Computed values

* Cr segregated at the Σ5 (210)[001] symmetric tilt grain boundary in bcc Mo, lowest-energy site, one solute atom per 0.89 nm²: r2SCAN meta-GGA solute-to-nearest-Mo distance for the Cr solute 2.40 Å, Bader charge of the chromium solute 0.11 e, Hirshfeld-partitioned magnetic moment of solute Cr 0.00 Bohr magnetons, Voronoi cell volume of the Cr solute 14.5 Å3